First-principles data

Formula; Symmetry; System; experimental value; Theory; Remark; Surface energy [J/m2]
tetragonal TaNbRu₂(1 1 0); P4/mmm; 4.3 Å thick layer; -; r²SCAN; -; 2.49
GaN(101̄0); -; 11.0 Å thick layer; -; LAK; doubtful: it includes the strain energy of another functional's geometry; 1.87
hexagonal close-packed K(0001); -; 7.8 Å thick layer; K (bcc, Im-3m): mean surface energy 0.149 J/m²; GGA-PBE; -; 0.11
NaBH4; P42/nmc; (001) surface, 8.7 Å film; -; PET-OMat-S (machine-learned potential); -; 0.12
TaW; Cmmm; (100) surface, 6.5 Å film; -; MACE-MPA-0 (machine-learned potential); -; 3.36
rhombohedral MgZnSe₂(112̄0); R3m; 12.2 Å thick layer; -; GGA-PBEsol; -; 0.43
β-NaFeO2-type MgSiN₂(1 0 0); -; 5.3 Å thick layer; -; SevenNet-l3i5 (machine-learned potential); -; 1.78
trigonal Ta₂NbCo₉(0001); P3̄m1; 6.3 Å thick layer; -; PET-OMat-S (machine-learned potential); -; 2.43
rhombohedral PdGa₂Al₂Ge(112̄0); R3m; 8.6 Å thick layer; -; GGA-PBEsol; -; 0.91
rhombohedral WMo₃(0001); R3̄m; 3.7 Å thick layer; -; PET-OMat-S (machine-learned potential); -; 2.99
monoclinic Ni₃In₂Bi₂(0 0 1); C2/m; 10.5 Å thick layer; -; GGA-PBE; -; 0.51
SnGe2Se3; P3m1; (11-20) surface, 4.0 Å film; -; AM05; doubtful: it includes the strain energy of another functional's geometry; 0.18
Pt2Mo-type MoNi₂(1 1 0); -; 6.3 Å thick layer; -; GGA-PBE; doubtful: it includes the strain energy of another functional's geometry; 2.23
TlSe-type TlInS₂(1 0 0); I4/mcm; 15.5 Å thick layer; -; r²SCAN; -; 0.21
monoclinic Hf₂Zr₃N₅(1 0 0); C2/m; 18.5 Å thick layer; -; MACE-MPA-0 (machine-learned potential); -; 2.50
CuPt-ordered InAlP₂(112̄0); R3m; 6.0 Å thick layer; -; GGA-PBEsol; -; 0.85
trigonal InGaAs₂(112̄0); P3m1; 4.2 Å thick layer; -; PBE+D3(BJ); doubtful: it includes the strain energy of another functional's geometry; 0.53
Al3P2As; Pmn21; (100) surface, 9.9 Å film; -; r2SCAN+D3(BJ); doubtful: it includes the strain energy of another functional's geometry; 1.11
hexagonal ScZn₂Te₃H(112̄0); P6̄m2; 7.8 Å thick layer; -; GGA-PBEsol; -; 0.21
cubic PbLi₂Sn(1 1 0); Fm3̄m; 7.4 Å thick layer; -; GGA-PBEsol; -; 0.57
Li2CaGeO4; I-42m; (100) surface, 5.1 Å film; -; MACE-MPA-0 (machine-learned potential); -; 0.89
trigonal MnHgSSe(112̄0); P3m1; 8.3 Å thick layer; -; SevenNet-0 (machine-learned potential); -; 0.26
orthorhombic Ga₂AlAsSb₂(1 0 0); Imm2; 6.4 Å thick layer; -; WC; doubtful: it includes the strain energy of another functional's geometry; 0.66
monoclinic Hf₄AuZn(1 0 0); C2/m; 22.7 Å thick layer; -; GGA-PBEsol; -; 2.76
PtNiSi2; Pmc21; (010) surface, 11.7 Å film; -; GGA-PBEsol; doubtful: it includes the strain energy of another functional's geometry; 2.45
tetragonal RhCo₄(1 1 0); I4/m; 4.0 Å thick layer; -; GGA-PBEsol; -; 2.94
orthorhombic Pd₂InSb(1 0 0); Pmn2₁; 3.9 Å thick layer; -; GGA-PBE; doubtful: it includes the strain energy of another functional's geometry; 0.81
TaNb2C3; Immm; (001) surface, 14.3 Å film; -; SevenNet-0 (machine-learned potential); -; 2.75
rhombohedral Ta₂BP(112̄0); R3̄m; 10.0 Å thick layer; -; SevenNet-l3i5 (machine-learned potential); -; 2.03
rhombohedral RuNiSi₄(112̄0); R3̄m; 5.8 Å thick layer; -; GGA-PBE; doubtful: it includes the strain energy of another functional's geometry; 1.32
trigonal Pb₃C₂Ge(112̄0); P3m1; 5.9 Å thick layer; -; GGA-PBEsol; -; 0.06
TaNbAs4; Cm; (010) surface, 6.7 Å film; -; r²SCAN; -; 1.68